Calculated properties

compound  symmetry  method  computed band gap [eV]
GaLiCs2F6  P-3m1  hybrid DFT (HSE06)  8.8